First-principles data

Compound	Symmetry	Functional	Result
InAlGa₄PAs₅	Cm, no. 8	r2SCAN	average distance between Al and its 4 nearest neighbours 2.439 Å; average distance between Ga and its 4 nearest neighbours 2.457 Å
Ca₂Au₃InAl₂Ga₂	I2₁2₁2₁, no. 24	r2SCAN	average distance between Al and its 4 nearest neighbours 2.607 Å